O_i at the P-terminated core of the Lomer dislocation in gallium(III) phosphide [F-43m] (Burgers vector 1/2⟨110⟩, line along ⟨110⟩, glide plane (001), core structure: 5/7 ring, one defect per 15.4 Å of line) was studied in r2SCAN meta-GGA (remark: this method missed its lab check in Si; the crystal between the cell's cores is strongly sheared), where its segregation energy to the dislocation for charge state 0, sign chosen so that positive means attraction equals 1.35 eV and its segregation energy to the dislocation for charge state -2, sign chosen so that positive means attraction equals 2.95 eV.